{"formula": "C2 N6 Ti7 V1", "sg": "P1", "case": "Va(Ti)^{×} defect (site 7 of 7), 32-atom supercell, referenced to the pure elements", "xc": "SOGGA", "remark": "doubtful: it includes the strain energy of another functional's geometry", "E_f [eV]": 5.8}